{"compound": "barium vanadium oxide (Ba2VO4)", "space_group": "I4/mmm", "method": "DFT-r2SCAN", "net magnetic moment [μB per atom]": 0.14}
{"compound": "Cr-Ir compound CrIr", "space_group": "P4/mmm", "system": "(110) face, 5.6 Å film", "method": "DFT-PBEsol", "remark": "doubtful: the cells may be in different spin or electronic states, so their differences needn't come from the stated change", "net magnetic moment [μB per atom]": 0.48}
{"compound": "HfTiZr4Ga4", "space_group": "P4/m", "method": "SCAN", "net magnetic moment [μB per atom]": 0.36}
{"compound": "neptunium triiodide", "space_group": "Cmcm", "system": "two-dimensional (2D) nanosheet, 3 layers", "method": "rVV10", "net magnetic moment [μB per atom]": 1.00}
{"compound": "LiMgPdSn-type CrFeCoGe (110) surface", "system": "4.0 Å film", "method": "DFT-PBEsol", "remark": "doubtful", "net magnetic moment [μB per atom]": 0.29}
{"compound": "ScFe2GeC", "space_group": "Cmcm", "method": "PBEsol+SOC", "net magnetic moment [μB per atom]": 0.29}
{"compound": "gadolinium iron boride (GdFe2B2)", "space_group": "I4/mmm", "method": "rev-vdW-DF2+U+SOC", "net magnetic moment [μB per atom]": 1.63}
{"compound": "iron cobalt silicide (FeCoSi)", "space_group": "Pnma", "system": "(010) face, 3.7 Å film", "method": "DFT (LDA)", "net magnetic moment [μB per atom]": 1.09}